Calculated properties

According to GGA-PBEsol, a (100)-oriented surface of A15 Mo$_3$Sn [Pm$\bar{3}$n] has an electron work function of 4.33 eV.
At the r²SCAN level, Ca$_2$PF [P3m1] shows a theoretical density of 2.26 g cm⁻³ and an atomisation energy per atom of 4.38 eV atom⁻¹.
According to r²SCAN, Hf$_5$TaN$_3$ [C2/m] has a theoretical density of 13.73 g cm⁻³, a decomposition energy ΔE$_d$ (compound minus competing phases) of 72 meV per atom, an atomisation energy per atom of 7.29 eV atom⁻¹ and a DOS at the Fermi level of 0.32 per eV per atom.
At the r²SCAN+rVV10 level, Pb2SbI [R-3m] shows a theoretical density of 7.74 g cm⁻³, a decomposition energy ΔE$_d$ (compound minus competing phases) of -24 meV per atom and an atomisation energy per atom of 2.94 eV atom⁻¹.
At the r²SCAN level, the (11-21) surface of Gd3Pd2In3 [P-62m] shows a γ$_{surf}$ of 1.03 J m⁻².
According to the study of doping limits (r²SCAN+rVV10, against HSE06's band edges), In$_2$GeTe [I$\bar{4}$2d] has an E$_{CBM}$ − E$_{pin}$ for n-type doping of -0.41 eV, a p-type Fermi-level pinning energy above the valence-band maximum of 0.15 eV and a larger of the doping-limit offsets E$_C$ − E$_{lim}$(n) and E$_{lim}$(p) − E$_V$ of 0.15 eV.
At the GGA-PBEsol level, a (001)-oriented surface of Ti$_8$Si [C2/m] shows a γ$_{surf}$ of 2.09 J m⁻².
According to r²SCAN, YbHf15Ge16 [Cm] (no spin) has a theoretical density of 11.35 g cm⁻³, an atomisation energy per atom of 5.67 eV atom⁻¹ and a DOS at the Fermi level of 0.339 per eV per atom.